Within vdW-DF-C09, a 2D sheet of TaMo3Se8 (Cm) (1 ML) (remark: doubtful: it includes the strain energy of another functional's geometry) is found to have a formation energy from the elements of -0.59 eV per atom.

Within PBE, SrCaTi2O6 (I-42m) is found to have a mean atomic volume of 11.9 Å³/atom.

Within mBJ+SOC, Sn3PbSe4 (Pm-3m) is found to have a calculated energy gap of 0.00 eV.

a PbHfS3(010) slab (Pnma) (film 7.6 angstroms in thickness) was studied in PBE, where its E_surf equals 0.39 J/m².

Within PBE, a RbTlO(100) slab (P4/nmm) (film 10.2 angstroms in thickness) is found to have a calculated smallest direct gap of 1.238 eV.

Within LDA (VWN), a 2D sheet of rucklidgeite (PbBi2Te4) (2 monolayers) is found to have a calculated smallest direct gap of 0.545 eV.

a Cd2ZnSeTe2(11-20) slab (P3m1) (film 6.6 angstroms in thickness) was studied in WC, where its electron affinity equals 3.59 eV.

Within PBEsol, the (100) surface of VWN2 (Imm2) (7.0 Å film) is found to have an E_surf of 2.98 J/m².

a CaAgAs(11-20) slab (P63/mmc) (film 11.1 angstroms in thickness) was studied in r²SCAN, where its calculated energy gap equals 0.25 eV.

La2AlGaO6 (R-3) was studied in r2SCAN+rVV10, where its calculated energy gap equals 4.73 eV.

Sb_Nb (4-fold site) in Nb8N5 (Cmmm) (1-in-16 replacement) was studied in PBE, where its ΔE_sub equals 4.43 eV.

The (100) surface of LiMnAs (P4/nmm) (9.6 Å film) was studied in PBE (remark: not the ground state), where its workfunction equals 3.33 eV.

A neutral Li interstitial in Ba4Ti2PtO10 (Cmce) (34-atom cell) was studied in r2SCAN+rVV10, where its total magnetization of the cell equals 1 μ_B and its largest on-site spin moment equals 0.481 μ_B.

Within LDA, a BaCO3(001) slab (Pnma) (film 13.3 angstroms in thickness) is found to have an electron affinity of 0.74 eV.

Within PBE+D3(BJ), HfSnS2Se2 (P2/m) is found to have a length of lattice vector a of 5.898 Å, a lattice constant b of 3.711 Å, a lattice parameter c of 6.461 Å, a ρ_calc of 6.099 g/cm^3, an average nearest-neighbor distance of 2.605 Å and a conventional unit cell angle β of 91.57 deg.

an α-cristobalite-like CO2(100) slab (P41212) (film 8.2 angstroms in thickness) was studied in LDA (remark: doubtful: it includes the strain energy of another functional's geometry), where its E_surf equals 0.43 J/m².

Within PBE, the (110) surface of B2 HfCo (Pm-3m) (11.0 Å film) (remark: not the ground state) is found to have a magnetic moment per atom of 0.20 μB/atom.

Sn_Sb in GeSb2Te4 (R-3m) (1-in-8 replacement) was studied in PBE (remark: doubtful: it includes the strain energy of another functional's geometry), where its ΔE_sub equals -0.38 eV.

Within optB86b-vdW, Sb_As in SrInAl2As (P3m1) (1-in-6 replacement) (remark: doubtful: it includes the strain energy of another functional's geometry) is found to have a ΔE_sub of 0.43 eV.

N_O (site 4 of 5) in In2GeSiO7 (Cm) (1-in-21 replacement) was studied in PBEsol, where its calculated maximum bandgap in the neighbourhood of the Fermi energy equals 1.112 eV and its calculated HOMO-LUMO energy gap ΔEHL equals 1.112 eV.

a wurtzite CdSe(11-20) slab (P63mc) (film 10.8 angstroms in thickness) was studied in RPBE, where its calculated smallest direct gap equals 1.559 eV. When bulk CdSe (α, P63mc) is measured, the band gap is 1.74 eV (298 K).

Within PBE+D3(BJ), a GeSiCSn(11-20) slab (P3m1) (film 3.7 angstroms in thickness) (remark: doubtful: it includes the strain energy of another functional's geometry) is found to have an E_surf of 0.96 J/m².

Within r2SCAN+D3(BJ), a KIn4(100) slab (I4/mmm) (film 4.9 angstroms in thickness) is found to have a workfunction of 3.53 eV.

A 2D sheet of In6Te3Se2S was studied in MACE-MPA-0+D3(BJ) (machine-learned potential), where its mixing enthalpy ΔH_mix with respect to In2TeSe and In2TeS in the same 2D structure equals -0.507 meV per atom.